{"compound": "the gas-phase silylation Cu(dmap)2 + SiHCl3 → Cu(SiCl3)(dmap) + Hdmap", "system": "Hdmap: 1-dimethylamino-2-propanol, dmap: 1-dimethylamino-2-propoxide", "method": "ωB97X-D3(BJ)", "Cu-Si distance (new bond, first product) [Å]": 2.30, "Mayer bond index for the Cu-Si bond formed in the first product": 0.92, "charge on Cu in the first product from Hirshfeld population analysis [e]": 0.49, "distance between the newly bonded H and O atoms in the second product [Å]": 0.97, "Mayer bond order of the new H-O bond in the second product": 0.96}
{"compound": "gas-phase silylation Cu(hfac)(cod) + SiH4 → Cu(SiH3)(cod) + Hhfac", "system": "Hhfac: hexafluoroacetylacetone (enol), cod: 1,5-cyclooctadiene, hfac: hexafluoroacetylacetonate", "method": "ωB97X-D3(BJ)", "Cu-Si distance (new bond, first product) [Å]": 2.28, "Mayer bond index for the Cu-Si bond formed in the first product": 0.99, "charge on Cu in the first product from Hirshfeld population analysis [e]": 0.20, "distance between the newly bonded H and O atoms in the second product [Å]": 0.99, "Mayer bond order of the new H-O bond in the second product": 0.88}